hexagonal lithium zinc antimonide by r²SCAN+rVV10 -> energy of formation -0.44 eV/atom
Sc₂MoFe₃ (R3̄m, rhombohedral) by DFT (r2SCAN) -> energy of formation -0.07 eV/atom
Ni₂MoO₆ (P3̄1m, trigonal) by r²SCAN+U -> energy of formation -1.27 eV/atom
MoSbO5 (P-1) by r²SCAN+rVV10 -> energy of formation -1.84 eV/atom
weberite-type Ag₂NiCrF₇ by r²SCAN+U -> energy of formation -2.18 eV/atom
Ti₂P₄TeSe₁₁ (P1, triclinic) by r²SCANh -> energy of formation -0.52 eV/atom
Ni₂Sc₅SbO₁₂ (I2₁2₁2₁, orthorhombic) by r²SCAN+U+rVV10 -> energy of formation -2.98 eV/atom
Co₆Al₁₉ (C2/m, monoclinic) by DFT (r2SCAN) -> energy of formation -0.34 eV/atom
TiIn₂Ge (I4/mmm, tetragonal) by DFT (r2SCAN) -> energy of formation -0.07 eV/atom
FeIn2Se3S (P41) by HSE06+D3 -> energy of formation -0.71 eV/atom
copper diphosphide (P2₁/c, monoclinic) by r²SCAN+rVV10 -> energy of formation -0.17 eV/atom; vs measured: formation enthalpy = -121 kJ/mol (298.15 K)
CrRu₃Si₂ (P3̄m1, trigonal) by DFT (r2SCAN) -> energy of formation -0.57 eV/atom